Computed values

Task: estimate the RPBE at r²SCAN's lattice result for the Mg_Si-Si_C associate in 4H-SiC (4H polytype, charge state +3, point group Cs).
Answer: mean Si–C distance (defect Si to 3 C neighbours) 1.847 Å